CdCuMgPbTe4 (space group P2/m)
functional: MACE-MPA-0 (machine-learned potential)
remark: without LO-TO splitting
maximum zone-center phonon frequency (no LO-TO splitting): 261 cm^-1

Ag8ScZr (space group P4/m)
functional: HSE06
remark: without LO-TO splitting
maximum zone-center phonon frequency (no LO-TO splitting): 208 cm^-1

Al2CaTe4 (space group I422)
functional: BEEF-vdW
enthalpy of formation: -0.77 eV/atom

CSi3 (space group Cm)
functional: PBEsol
density of states within about 0.2 eV of the Fermi energy: 0.124 states/eV per atom

S2Se2Sn5Te (space group R3m), same cell size and shape as Pb5S2Se2Te
functional: r2SCAN
remark: without LO-TO splitting
maximum zone-center phonon frequency (no LO-TO splitting): 206 cm^-1

Ge2Si2TaTi3 (space group Pm)
functional: rMS-RPBEl
density of states within about 0.2 eV of the Fermi energy: 0.526 states/eV per atom

MoS4Zr (space group Pm), under biaxial strain of +3% in the (001) plane
functional: LDA
cell volume per atom: 19.0 Å3/atom

HfN2Zr (space group P63/mmc)
functional: r2SCAN
enthalpy of formation: -1.97 eV/atom

FePt4 (space group I4/m)
functional: EAM (force field)
lowest zone-centre optic mode frequency (negative when imaginary): 90.96 cm^-1

rutile germanium dioxide, applied [001]–[110] shear of +4.5%
functional: r2SCAN
lowest zone-centre optic mode frequency (negative when imaginary): 165.3 cm^-1

Co3Zn (space group P-6m2)
functional: PBEsol
remark: without LO-TO splitting
maximum zone-center phonon frequency (no LO-TO splitting): 318 cm^-1

Al3FePd2 (space group P-3m1)
functional: PBEsol
remark: not the ground state
B0: 161 GPa

AgPSr2 (space group R-3m)
functional: HSE06
cell volume per atom: 33.9 Å3/atom

wurtzite-stannite Cu2MgSe4Si
functional: r2SCAN
remark: without LO-TO splitting
maximum zone-center phonon frequency (no LO-TO splitting): 415 cm^-1

SrScSb (space group P4/nmm)
functional: PBEsol
lowest zone-centre optic mode frequency (negative when imaginary): 73.35 cm^-1

As2BiLa3 (space group Immm)
functional: r2SCAN
crystal density: 6.683 g/cm^3
mean distance to the closest neighbouring atom: 3.109 Å
unit cell dimension a: 4.470 Å
lattice parameter b: 6.385 Å
c lattice constant: 13.51 Å
⟨dNN⟩ (Bi site, 6-fold coordination): 3.256 Å